DFT results

| Crystal | Symmetry | Case | Theory | Remark | Result |
|---|---|---|---|---|---|
| macedonite (PTO) | - | Cl_i | r²SCAN | the guest may have taken a host atom's site; this charge state isn't settled | shortest Cl–Ti bond length, q = +3 2.46 Å |
| F on O's site in amorphous In-Ga-Zn oxide (In:Ga:Zn = 1:3:2) | - | mean over sites, Fermi level at the conduction band minimum, against ½F2 and ½O2 | r²SCAN | a learned potential made the glass; not checked against measurements | defect formation energy E^f[X^q] for q = +1 -0.57 eV |
| gallium arsenide | - | nearest-neighbor Li_i–Be_Ga pair, charge 0, C3v symmetry, local vibrational mode: the 3rd highest of 4, 2-fold degenerate | PBEsol at r²SCAN's lattice | may depend on the cell's size and k-points | harmonic vibrational frequency 353 1/cm |
| (001)-oriented monoclinic HfO2 on amorphous SiO2 | - | O atom (bonded to 2 Si at 1.61 to 1.67 Å with an angle of 131°; 3.4 Å from the defect's centre; 2.7 Å into the amorphous SiO2 from the interface) at an O vacancy with added 2 F (charge 0; 0.1 Å into the amorphous SiO2 from the interface) in a stack | r²SCAN ΔSCF on HSE06 geometries | atoms' shifts narrowly missed their lab check; one small model of the interface; atoms move off their sites | O 1s binding energy shift with respect to the same atom without the defect -0.03 eV |
| amorphous Ta2O5 with 4.7 OH groups/nm² | - | C atom (in C8H24N4Ta; bonded to 3 H and N; one of 8 alike) of the adsorbed product of the step O-H* + Ta(NMe2)5 → O-Ta(NMe2)4* + HNMe2, surface coverage 0.79 nm⁻² | HSE06 ΔSCF on r²SCAN+rVV10 geometries | not checked against measurements; one small patch, and a learned potential made the glass; the surface is metastable, as it has a lower form; the product may have lower forms | C 1s binding energy shift with respect to C bonded to 3 H and N in gaseous pentakis(dimethylamido)tantalum -0.91 eV |
| single Fe atom adsorbed on the bare (-111) surface of monoclinic HfO2 | - | - | HSE06//r²SCAN+rVV10 | the same calculation in r2SCAN+rVV10 missed its lab check on barriers; the adatom is metastable, as it's lower once it enters or rearranges the surface; it may sink or react before it hops; functionals disagree on its spin | adatom migration barrier for hopping in the most favorable direction 0.989 eV; surface migration energy by the hopping mechanism, second easiest direction 1.018 eV |
| alpha-TeO2 | P41212 | Se on O's site | DD-RSH-CAM | - | shortest Se–Te bond length, q = -2 2.45 Å; magnitude of the Se displacement from its lattice site for defect charge -2 0.42 Å |
| iridium interstitial in amorphous La2Si2O7 | - | for q = 0, averaged over cells with only the lowest-energy site of each counted | r²SCAN+rVV10 on r²SCAN geometries | not checked against measurements; a learned potential made the glass | solution energy relative to bulk Ir 3.20 eV; insertion energy relative to an isolated Ir atom -4.37 eV |
| Al | Fm-3m | Si-F pair (Si on Al's site and F off-centre on a vacant Al site), 108-site supercell, 3.34 Å apart, on lattice sites 4.88 Å apart, sharing 2 host neighbours, F beside 3 Al | PBEsol on rescaled r²SCAN geometries | the same calculation in r2SCAN missed its lab check on indium's pairs in Cu and Ag; may include binding to the vacancy beside F | E_bind (> 0 attractive, < 0 repulsive) -0.003 eV |
| amorphous oxide with a metal composition of In:Ga:Zn = 2:1:3 | - | O atom (bonded to 2 In and 1 Ga; 2.86 Å from the defect) at an O vacancy holding two H (charge 0; as two H on metals; the missing O was bonded to 3 In and 1 Zn; nearest metals In at 2.0 Å, In at 2.1 Å, Zn at 2.5 Å, In at 2.6 Å and Zn at 3.2 Å) | r²SCAN | not checked against measurements; a learned potential made the glass; with the core hole its sign may differ | initial-state O 1s binding energy relative to the average for oxygen in the defect-free film 0.18 eV; defect-induced initial-state shift in the O 1s binding energy of the same atom -0.11 eV |
| cobalt aluminide | Pm-3m, cubic | [111] tensile test at a constant confining pressure of 4 GPa, other stresses relaxed, stress and strain measured from the hydrostatically compressed state | r²SCAN | run without spin, though a magnetic state lies lower at the highest stress | H(ε = 1%) − H(ε = 0) in tension 1.3 meV/atom; H(ε = 2.5%) − H(ε = 0) in tension 8.0 meV/atom; H(ε = 5%) − H(ε = 0) in tension 30.0 meV/atom; H(ε = 7.5%) − H(ε = 0) in tension 62.8 meV/atom; H(ε = 10%) − H(ε = 0) in tension 103.8 meV/atom; H(ε = 12.5%) − H(ε = 0) in tension 150.8 meV/atom |
| indium gallium zinc oxide | R3m, rhombohedral | Ag_Zn, modeled as ordered, q = +1 defects at 1E20/cm³, no phonon scattering by electrons or holes | PBEsol (partly with r²SCAN force constants) + T-matrix and Boltzmann transport | the same calculation in r2SCAN missed its lab check on dopants that give free carriers; the real, disordered material conducts heat much less well | mean rate of pure mass-difference scattering of phonons by defects at 0.5 THz 0.0025 ns⁻¹; mean rate of pure mass-difference scattering of phonons by defects at 1 THz 0.048 ns⁻¹; mean rate of pure mass-difference scattering of phonons by defects at 1.5 THz 0.34 ns⁻¹; mean rate of pure mass-difference scattering of phonons by defects at 2 THz 2.1 ns⁻¹; mean rate of pure mass-difference scattering of phonons by defects at 3 THz 25 ns⁻¹; mean rate of pure mass-difference scattering of phonons by defects at 4 THz 26 ns⁻¹ |
| aluminum arsenide | F-43m, cubic | substitutional Mn on the Al site at the As-core 30° Shockley partial, Burgers vector 1/6⟨112⟩, line along ⟨110⟩, glide plane (111), core structure: glide set, with its core atoms paired along the line, one defect per 16.1 Å of line | HSE06 on r²SCAN geometries | the same calculation in r2SCAN missed its lab check in Si; includes the potential of a charged line, which depends on the cell | dislocation binding energy for a Fermi level 0.68 eV above the valence band maximum, positive if attractive 0.56 eV; dislocation binding energy for a Fermi level 1.34 eV above the valence band maximum, positive if attractive 0.56 eV |
| amorphous HfO2/amorphous InGaZn4O7 heterostructure | - | Zn vacancy with added H (charge -1; 1.4 Å into the amorphous InGaZn4O7 from the interface; nearest its centre are H at 1.5 Å, O at 2.0 Å and O at 2.0 Å) in a stack | PBEsol on HSE06 geometries | atoms' shifts narrowly missed their lab check; one small model of the interface; includes a wider rearrangement of the stack; the passivant doesn't stay bonded at the defect | initial-state contribution to the defect-induced Hf 4f binding-energy shift of an atom 2.6 Å from the defect's center 0.21 eV; initial-state contribution to the defect-induced O 1s binding-energy shift of an atom 3.1 Å from the defect's center 0.07 eV; initial-state contribution to the defect-induced Zn 2p binding-energy shift of an atom 3.2 Å from the defect's center 0.43 eV; initial-state contribution to the defect-induced O 1s binding-energy shift of an atom 3.5 Å from the defect's center 0.35 eV; defect-induced initial-state Zn 2p binding-energy shift averaged over 2 atoms 3.7 Å from the defect center -0.11 eV; initial-state contribution to the defect-induced O 1s binding-energy shift of an atom 3.7 Å from the defect's center -0.76 eV |
| the gas-phase abstraction Ga(C2H5)3 + CF3 → Ga(CH3CH)(C2H5)2 + CHF3 | - | - | transition-state theory with Eckart tunneling on PBE0-D3(BJ)//ωB97X-D3(BJ) | - | log10 k_HPL at 100 °C (k in cm³/molecule/s) -15.2; log10 k_HPL at 200 °C (k in cm³/molecule/s) -15.0; log10 k_HPL at 300 °C (k in cm³/molecule/s) -14.8; log10 k_HPL at 400 °C (k in cm³/molecule/s) -14.6 |
| 2D SiGeS2 (SnS prototype), top Si+S, bottom Ge+S | - | zero polar displacement, clamped to the polar-phase cell | r²SCAN+rVV10 | not checked against measurements; the gap closes away from the polar form, so it's sensitive to the k-mesh | ΔE vs. the polar structure 1240.40 meV per 4-atom cell |